Computed values

Q: What does DFT-PBE give for YAlN2 (space group R-3m)?
A: The theoretical band gap is 0.7 eV.

Q: What does DFT-PBE give for FeCu4 (space group R-3m)?
A: The theoretical band gap is 0.0 eV.

Q: What does HSE06@PBE give for ordered CdS0.875Se0.125 (space group P3m1)?
A: The theoretical band gap is 1.6 eV.

Q: What does DFT-PBEsol give for GaN (gallium mononitride) (-1.5% uniaxial deformation along [0001], cell otherwise fixed)?
A: The theoretical band gap is 2.0 eV.
In the lab, unstrained GaN (P63mc) shows a band gap of 3.39 eV (bulk).

Q: What does DFT-r2SCAN give for Fe2Co6NiSi3 (space group I4/mmm)?
A: The theoretical band gap is 0.0 eV.

Q: What does DFT-HSE06 give for In2AlAs3 (space group P3m1)?
A: The theoretical band gap is 0.6 eV.

Task: estimate the DFT-PBE result for MnOTe (space group Imm2) (-2% biaxial strain in the (001) plane).
Answer: theoretical band gap 0.0 eV

Task: estimate the r²SCANh result for Sr2TiZrO6 (space group P4/mmm).
Answer: theoretical band gap 3.6 eV

Task: estimate the PBE0 result for GeO2 (germanium oxide) (space group P4_32_12).
Answer: theoretical band gap 5.9 eV
Measurements on GeO2 (rutile, P42/mnm) find a band gap of 4.68 eV.

Task: estimate the DFT-PBE result for Al3Pt2 (space group R-3m) (keeping the Al3Ni2 lattice).
Answer: theoretical band gap 0.0 eV

Q: What does r²SCAN+D4+SOC give for cubic double perovskite MgSr2TeO6?
A: The theoretical band gap is 3.5 eV.

Task: estimate the DFT-PBE result for ZrO2 (space group P42/nmc) (+1.2% uniaxial strain along [001]).
Answer: theoretical band gap 4.1 eV
Experimentally, unstrained ZrO2 (tetragonal, P42/nmc) has a band gap of 5.8 eV.